Calculated properties

aluminum-doped wurtzite ZnO (4.17% of the cation sites) with 2.08% compensating cation vacancies (σ = 0, monodomain, single SQS configuration, Zn$_{45}$Al$_2$O$_{48}$) was studied in HSE06 (remark: not checked against measurements), where its e33 equals 1.18 C m⁻², its e31 equals -0.52 C m⁻², its e15 equals -0.43 C m⁻² and its effective thin-film piezoelectric coefficient e$_{31}$,f equals -1.08 C m⁻². Within LDA, the polar Pca2₁ phase of HfO$_2$ with 12.5 cat.% Al and 6.25 cat.% W (no applied stress, random alloy modelled by one Hf$_{26}$Al$_4$W$_2$O$_{64}$ SQS, single-domain, axis convention: 1 the longest axis, 3 parallel to P on the fluorite-referenced branch) (remark: not checked against measurements) is found to have an e33 of -1.93 C m⁻², an e31 of -2.56 C m⁻², an e32 of -1.85 C m⁻², an e15 of -0.46 C m⁻² and an e24 of 0.58 C m⁻². Al-substituted polar orthorhombic Hf$_{0.25}$Zr$_{0.75}$O$_2$ with Al on 6.25% of cation sites and 1.56% of the O sites vacant to compensate it (no applied stress, random alloy modelled by one Zr$_{23}$Hf$_7$Al$_2$O$_{63}$ SQS, single-domain, axis convention: 1 the longest axis, 3 parallel to P on the fluorite-referenced branch) was studied in HSE06 (remark: not checked against measurements; functionals disagree widely), where its e33 equals -1.05 C m⁻². scandium-doped wurtzite Zn$_{0.67}$Mg$_{0.33}$O (12.5% of the cation sites) with 6.25% compensating cation vacancies (σ = 0, monodomain, single SQS configuration, Zn$_{23}$Mg$_{16}$Sc$_6$O$_{48}$) was studied in HSE06 (remark: not checked against measurements; functionals disagree widely), where its e33 equals 1.99 C m⁻². Within PBEsol, the polar Pca2₁ phase of Hf$_{0.5}$Zr$_{0.5}$O$_2$ with 6.25 cat.% Mg and 6.25 cat.% W (no applied stress, random alloy modelled by one Hf$_{14}$Zr$_{14}$Mg$_2$W$_2$O$_{64}$ SQS, single-domain, axis convention: 1 the longest axis, 3 parallel to P on the fluorite-referenced branch) (remark: not checked against measurements) is found to have an e33 of -1.50 C m⁻², an e31 of -2.02 C m⁻², an e32 of -1.56 C m⁻², an e15 of -0.32 C m⁻² and an e24 of 0.71 C m⁻². polar orthorhombic (Pca21) HfO2 with Tm on 6.25% of the cation sites and compensating vacancies on 1.56% of the O sites (stress-free, one quasi-random Hf30Tm2O63 cell, single domain, axis 1 the long one and 3 along the polarization as counted from fluorite) was studied in r2SCAN (remark: not checked against measurements), where its e33 equals -1.18 C m⁻², its e31 equals -1.58 C m⁻², its e32 equals -1.37 C m⁻², its e15 equals -0.24 C m⁻² and its e24 equals 0.60 C m⁻². Within LDA, the polar Pca2₁ phase of HfO$_2$ with 3.12 cat.% Sr and 3.12 cat.% W (no applied stress, random alloy modelled by one Hf$_{30}$SrWO$_{64}$ SQS, single-domain, axis convention: 1 the longest axis, 3 parallel to P on the fluorite-referenced branch) (remark: not checked against measurements) is found to have an e33 of -1.53 C m⁻², an e31 of -1.55 C m⁻², an e32 of -1.38 C m⁻², an e15 of -0.17 C m⁻² and an e24 of 0.73 C m⁻². polar orthorhombic (Pca21) Hf0.5Zr0.5O2 with Sc on 6.25% of the cation sites and P on 6.25% of the cation sites (stress-free, one quasi-random Hf14Zr14Sc2P2O64 cell, single domain, axis 1 the long one and 3 along the polarization as counted from fluorite) was studied in HSE06 (remark: not checked against measurements; linear only in small strains; functionals disagree widely), where its e33 equals -0.13 C m⁻². Within LDA, polar orthorhombic (space group No. 29) Hf$_{0.5}$Zr$_{0.5}$O$_2$ co-substituted with Ga (3.12% of cation sites) and Sc (3.12% of cation sites) plus compensating O-site vacancies (1.56% of O sites) (no applied stress, random alloy modelled by one Hf$_{15}$Zr$_{15}$GaScO$_{63}$ SQS, single-domain, axis convention: 1 the longest axis, 3 parallel to P on the fluorite-referenced branch) (remark: not checked against measurements) is found to have an e33 of -1.34 C m⁻², an e31 of -0.88 C m⁻², an e32 of -1.35 C m⁻², an e15 of -0.11 C m⁻² and an e24 of 0.80 C m⁻². Within r2SCAN+rVV10, polar orthorhombic (Pca21) HfO2 with Y on 6.25% of the cation sites and Mo on 3.12% of the cation sites (stress-free, one quasi-random Hf29Y2MoO64 cell, single domain, axis 1 the long one and 3 along the polarization as counted from fluorite) (remark: not checked against measurements) is found to have an e33 of -1.50 C m⁻², an e31 of -1.88 C m⁻², an e32 of -1.60 C m⁻², an e15 of -0.25 C m⁻² and an e24 of 0.69 C m⁻². Within r2SCAN, polar orthorhombic ZrO$_2$ (Pca2₁) with C on 3.12% of anion sites, charge-compensated by vacancies on 3.12% of O sites (unstressed Zr$_{32}$C$_2$O$_{60}$ supercell, single-domain, long axis labelled 1, positive 3 along the polarization relative to the fluorite parent phase) (remark: not checked against measurements) is found to have an e33 of -0.69 C m⁻², an e31 of -1.00 C m⁻², an e32 of -1.27 C m⁻², an e15 of -0.08 C m⁻² and an e24 of 0.90 C m⁻². Within HSE06, polar orthorhombic HfO$_2$ doped with 3.12% Ca (cation-site basis) with both compensating (1.56%) and uncompensated (3.12%) vacancies on the O sites (no applied stress, random alloy modelled by one Hf$_{31}$CaO$_{61}$ SQS, single-domain, axis convention: 1 the longest axis, 3 parallel to P on the fluorite-referenced branch) (remark: not checked against measurements) is found to have an e33 of -1.31 C m⁻², an e31 of -1.51 C m⁻², an e32 of -1.26 C m⁻², an e15 of -0.26 C m⁻² and an e24 of 0.48 C m⁻². Within r2SCAN, Sc-substituted polar orthorhombic HfO$_2$ with Sc on 12.5% of cation sites and 3.12% of the O sites vacant to compensate it (ε$_{biax}$ = 0%, (001) film, one Hf$_{28}$Sc$_4$O$_{62}$ SQS, monodomain, axes: 1 long, 3 along P (P = 0 in fluorite)) (remark: not checked against measurements) is found to have an e33 of -0.85 C m⁻², an e31 of -1.03 C m⁻², an e32 of -1.02 C m⁻², an e15 of -0.09 C m⁻² and an e24 of 0.57 C m⁻². Within HSE06, gallium-doped wurtzite Zn$_{0.67}$Mg$_{0.33}$O (8.33% of the cation sites) with 4.17% compensating cation vacancies (σ = 0, monodomain, single SQS configuration, Zn$_{26}$Mg$_{16}$Ga$_4$O$_{48}$) (remark: not checked against measurements) is found to have an e33 of 1.55 C m⁻², an e31 of -0.54 C m⁻², an e15 of -0.39 C m⁻² and an effective thin-film piezoelectric coefficient e$_{31}$,f of -1.45 C m⁻². Within LDA, polar orthorhombic (Pca21) Hf0.5Zr0.5O2 with La on 12.5% of the cation sites and Mo on 6.25% of the cation sites (stress-free, one quasi-random Hf13Zr13La4Mo2O64 cell, single domain, axis 1 the long one and 3 along the polarization as counted from fluorite) (remark: not checked against measurements) is found to have an e33 of -1.78 C m⁻², an e31 of -0.83 C m⁻², an e32 of -0.60 C m⁻², an e15 of 0.00 C m⁻² and an e24 of 1.22 C m⁻². Within LDA, polar orthorhombic (Pca21) HfO2 with Lu on 6.25% of the cation sites and compensating vacancies on 1.56% of the O sites ((111) film at -2% biaxial strain, one quasi-random Hf30Lu2O63 cell, single domain, axis 1 the long one and 3 along the polarization as counted from fluorite) (remark: not checked against measurements) is found to have an e33 of -1.70 C m⁻², an e31 of -0.74 C m⁻², an e32 of -1.37 C m⁻², an e15 of -0.04 C m⁻² and an e24 of 0.74 C m⁻². Within LDA, polar orthorhombic (Pca21) HfO2 with Mg on 6.25% of the cation sites and compensating vacancies on 3.12% of the O sites ((111) film at -2% biaxial strain, one quasi-random Hf30Mg2O62 cell, single domain, axis 1 the long one and 3 along the polarization as counted from fluorite) (remark: not checked against measurements) is found to have an e33 of -1.36 C m⁻², an e31 of -0.40 C m⁻², an e32 of -1.16 C m⁻², an e15 of 0.06 C m⁻² and an e24 of 0.75 C m⁻². wz-GaN:Be,Ge with 25% Be and 25% Ge as percentages of all cation sites (σ = 0, monodomain, single SQS configuration, Ga$_{24}$Be$_{12}$Ge$_{12}$N$_{48}$) was studied in LDA (remark: not checked against measurements), where its e33 equals 0.62 C m⁻², its e31 equals -0.33 C m⁻², its e15 equals -0.22 C m⁻² and its effective thin-film piezoelectric coefficient e$_{31}$,f equals -0.47 C m⁻². Within LDA, polar orthorhombic (space group No. 29) HfO$_2$ co-substituted with Al (3.12% of cation sites) and Y (3.12% of cation sites) plus compensating O-site vacancies (1.56% of O sites) (no applied stress, random alloy modelled by one Hf$_{30}$AlYO$_{63}$ SQS, single-domain, axis convention: 1 the longest axis, 3 parallel to P on the fluorite-referenced branch) (remark: not checked against measurements) is found to have an e33 of -1.49 C m⁻², an e31 of -1.36 C m⁻², an e32 of -1.36 C m⁻², an e15 of -0.14 C m⁻² and an e24 of 0.75 C m⁻². polar Pca2₁ ZrO$_2$ with cation-site Y and anion-site H fractions of 6.25% and 3.12% respectively (no applied stress, random alloy modelled by one Zr$_{30}$Y$_2$O$_{62}$H$_2$ SQS, single-domain, axis convention: 1 the longest axis, 3 parallel to P on the fluorite-referenced branch) was studied in PBEsol (remark: not checked against measurements), where its e33 equals -1.45 C m⁻², its e31 equals -1.32 C m⁻², its e32 equals -1.68 C m⁻², its e15 equals -0.20 C m⁻² and its e24 equals 0.73 C m⁻². the polar Pca2₁ phase of ZrO$_2$ with 3.12 cat.% Ge and 3.12 cat.% Ce (no applied stress, random alloy modelled by one Zr$_{30}$GeCeO$_{64}$ SQS, single-domain, axis convention: 1 the longest axis, 3 parallel to P on the fluorite-referenced branch) was studied in HSE06 (remark: not checked against measurements), where its e33 equals -1.51 C m⁻², its e31 equals -2.18 C m⁻², its e32 equals -1.82 C m⁻², its e15 equals -0.35 C m⁻² and its e24 equals 0.79 C m⁻². Within PBEsol, polar orthorhombic (Pca21) HfO2 with Mg on 3.12% of the cation sites and Ta on 6.25% of the cation sites (stress-free, one quasi-random Hf29Ta2MgO64 cell, single domain, axis 1 the long one and 3 along the polarization as counted from fluorite) (remark: not checked against measurements) is found to have an e33 of -1.34 C m⁻², an e31 of -1.67 C m⁻², an e32 of -1.42 C m⁻², an e15 of -0.25 C m⁻² and an e24 of 0.68 C m⁻². polar orthorhombic (Pca21) HfO2 with La on 12.5% of the cation sites, Si on 6.25% of the cation sites and compensating vacancies on 3.12% of the O sites (stress-free, one quasi-random Hf26La4Si2O62 cell, single domain, axis 1 the long one and 3 along the polarization as counted from fluorite) was studied in r2SCAN (remark: not checked against measurements), where its e33 equals -0.61 C m⁻², its e31 equals -0.95 C m⁻², its e32 equals -0.43 C m⁻², its e15 equals 0.37 C m⁻² and its e24 equals 1.28 C m⁻². Within LDA, polar orthorhombic (Pca21) Hf0.5Zr0.5O2 with Al on 12.5% of the cation sites and Mo on 6.25% of the cation sites (stress-free, one quasi-random Hf13Zr13Al4Mo2O64 cell, single domain, axis 1 the long one and 3 along the polarization as counted from fluorite) (remark: not checked against measurements) is found to have an e33 of -2.53 C m⁻², an e31 of -2.66 C m⁻², an e32 of -2.61 C m⁻², an e15 of -0.58 C m⁻² and an e24 of 0.72 C m⁻².